Q: What does HSE06 hybrid DFT give for ThPd2Si2 (I4/mmm)?
A: The calculated band gap is 0.00 eV.

Task: estimate the HSE06 hybrid DFT result for BeCsMnS₃ (Cmcm, #63).
Answer: calculated band gap 1.17 eV